DFT results

crystal  space group  system  theory  remark  energy of H2's fragments side by side by a learned potential, which relaxed the structures [eV]
tetragonal nickel gallium arsenide (Ni7GaAs2)  I4/mmm  (001) face  PET-MAD, on structures that it relaxed and DFT didn't  on the Ni side of (001), nearest to Ni  -2.05